compound & symmetry & functional & density of states N(E) averaged over approximately EF ± 0.4 eV [states/eV per atom] & DOS spin polarization near EF [%] & max. atomic spin moment ms [μB] \\
\hline
CoMg4O5 & R-3m, No. 166 & DFT-LDA & 0.233 & -99.65 & 2.495 \\